Q: What does HSE06-D3(BJ)//r²SCAN+rVV10 give for the reaction MoO2Br* + H2 → MoHOBr(OH)* on amorphous SiO2 with 4.1 OH per nm², carrying the product of O-H* + MoO2Br2 → O-MoO2Br* + HBr (cell footprint 1.45 nm²) (remark: not checked against measurements; a lower path may exist; one patch of a glass that a learned potential made; the slab has a lower form)?
A: The activation barrier (from the adsorbed state) is 1.49 eV and the transition-state energy (relative to the separated reactants) is 1.32 eV.

Task: estimate the r²SCAN+rVV10//rev-vdW-DF2 result for the reaction SiCl2I2* → SiClI2* + Cl* on Si-terminated C49-TiSi2(021) (axes a < c < b) (remark: not checked against measurements; the surface itself rearranges; an adsorbate has partly split).
Answer: reaction energy (each species adsorbed separately) -1.60 eV

Q: What does r²SCAN + transition-state theory give for H at an interstitial site in low-density amorphous InGaZnO4, ρ = 5.53 g cm⁻³ (mean of the samples) (remark: a learned potential made the glass; the activation energy is too high, to judge by measurements)?
A: The log10 of the defect's diffusivity in cm²/s (at 100 °C, Fermi level at the conduction band minimum, with trapping at charge -1) is -18.8, the log10 of the defect's diffusivity in cm²/s (at 200 °C, Fermi level at the conduction band minimum, with trapping at charge -1) is -15.2, the log10 of the defect's diffusivity in cm²/s (at 300 °C, Fermi level at the conduction band minimum, with trapping at charge -1) is -12.9 and the log10 of the defect's diffusivity in cm²/s (at 400 °C, Fermi level at the conduction band minimum, with trapping at charge -1) is -11.2.

Task: estimate the r²SCAN result for a Hf-site vacancy in monoclinic hafnium dioxide (N↑ − N↓ equivalent to 1 μB at q = -3 and 0 μB at q = -4) (remark: one charge is never the lowest (negative U); such energies were too low in their lab check).
Answer: vertical emission energy if radiative (electron capture at charge -3) 1.95 eV

Task: estimate the HSE06 result for the F interstitial complexed with S at a substitutional site in diamond cubic silicon (global-minimum configuration found for each charge state).
Answer: transition level above valence band (+1/0) 1.09 eV, pressure coefficient of the transition level's height above the valence band (+1/0) -11 meV/GPa and pressure coefficient of the transition level's depth below the conduction band (+1/0) -6 meV/GPa

Task: estimate the r²SCAN+rVV10 result for CO on clean Ru(0001) (molecular adsorption, coverage 0.99 nm⁻²).
Answer: shortest bond from adsorbate C to surface Ru 1.88 Å and largest change in C-O bond length on adsorption 0.025 Å

Task: estimate the r²SCAN + Landauer transport result for S at the Σ7 (321)[-111] symmetric tilt grain boundary in bcc Mo (interstitial, 1.08 solute atoms per nm²) (remark: this method missed its lab check on pure metals' clean boundaries; may not be converged).
Answer: specific resistance added to the clean boundary's 0.037 fΩ m², specific resistance 0.803 fΩ m², mean electron reflection probability 48.9 % and Landauer conductance per area 0.6088 ×10¹⁵ S/m²

Q: What does r²SCAN+rVV10 give for TiCl4 adsorbed on hydroxylated α-Al2O3(1-102), with 4.1 terminal OH and 4.1 bridging OH per nm² (molecular adsorption, coverage 0.82 nm⁻²) (remark: a bond of the surface opens)?
A: The shortest bond from adsorbate Cl to surface Al is 2.31 Å, the shortest bond from adsorbate Ti to surface O is 1.91 Å, the shortest hydrogen bond (O-H···Cl, from the surface's H to the acceptor) is 2.21 Å and the largest change in Ti-Cl bond length on adsorption is 0.381 Å.

Task: estimate the rev-vdW-DF2 result for MoCl5 on tetragonal MoSi2(112) with Si termination (remark: some starts fell apart, so it may be short-lived).
Answer: shortest bond from adsorbate Mo to surface Si 2.48 Å, shortest bond from adsorbate Mo to surface Mo 3.41 Å, shortest bond from adsorbate Cl to surface Si 2.17 Å and longest Mo-Cl bond length within the adsorbate 2.73 Å

Task: estimate the harmonic transition-state theory on RPBE//rev-vdW-DF2 result for the formation of NH* and adsorbed atomic carbon from CNH* on silicon-terminated PtSi(011) in the b < a < c cell setting (remark: the surface itself rearranges).
Answer: log10 of the forward rate constant in s⁻¹ (200 °C) -15.1, log10 of the forward rate constant in s⁻¹ (300 °C) -10.5, log10 of the forward rate constant in s⁻¹ (400 °C) -7.2 and log10 of the backward rate constant in s⁻¹ (300 °C, per site at unit coverages) 0.7

Q: What does PBEsol on r²SCAN+rVV10 geometries give for a rutile cell of 8 TiO2 formula units in which cerium replaces 3 of the titanium atoms (one quasi-random supercell, fully relaxed lattice, C2 symmetry, parent rutile axes a ≤ b) (remark: not checked against measurements)?
A: The mean Born effective charge of O along a is -2.62 e, the mean Born effective charge of O along b is -2.62 e and the mean Born effective charge of O along c is -3.42 e.

Task: estimate the r²SCAN+rVV10//rev-vdW-DF2 result for MoNI2 adsorbed on the Mo/N-terminated (001) surface of β-Mo2N (remark: the same calculation in rev-vdW-DF2 missed its lab check; some starts fell apart, so it may be short-lived).
Answer: formation energy (against Mo(s), HI(g), NH3(g) and H2(g)) -3.89 eV

Task: estimate the r²SCAN+rVV10//rev-vdW-DF2 result for CH3CH(CH3)C(CH3)CH3 adsorbed on CsCl-type RuSi(110) with Ru/Si termination (remark: the same calculation in rev-vdW-DF2 missed its lab check).
Answer: formation energy (against CH4(g) and H2(g)) 3.89 eV

Q: What does r²SCAN+rVV10 give for the reaction Si-O + HBr → Si-Br + H-O of one molecule with one Si-O bond in Si2N2O in the amorphous state (initial state with the molecule beside one typical 1.64 Å bond, which joins the target Si (neighbors: 1 O, 3 N) to the leaving O (neighbors: 2 Si, bond angle 126°)) (remark: a learned potential made the glass)?
A: The distance from the attacked Si to the leaving O is 1.63 Å, the distance from the attacked Si to the molecule's Br is 3.95 Å, the distance from the molecule's Br to the transferred H is 1.43 Å and the distance from the leaving O to the transferred H is 3.99 Å.

Task: estimate the r²SCAN+rVV10 result for MoO2Cl2 adsorbed on a full inhibitor layer of acetic acid (bound by AcOH → C2H3O2* + ½ H2; 6.7 per nm²) on Cu(111) (clean surface) (cell footprint 1.48 nm²).
Answer: shortest distance from the molecule's O to an inhibitor's H 2.44 Å, height of the precursor's Mo above the undisturbed layer's top heavy atom 3.1 Å and net Bader charge of the adsorbed molecule -0.33 e

Task: estimate the r²SCAN+rVV10 result for a free-standing (001) film of 6 cation layers cut from polar orthorhombic (Pca21) ZrO2 (polar axis c, with 1 × (NH2⁻ added on the positive face and H⁺ added on the negative face) per 27 Å² cell) (remark: not checked against measurements).
Answer: spacing between cation layers 1 and 2 (counted from the polarization's positive face) 2.424 Å, spacing between cation layers 2 and 3 (counted from the polarization's positive face) 2.521 Å, spacing between cation layers 3 and 4 (counted from the polarization's positive face) 2.525 Å, spacing between cation layers 4 and 5 (counted from the polarization's positive face) 2.552 Å and spacing between cation layers 5 and 6 (counted from the polarization's positive face) 2.509 Å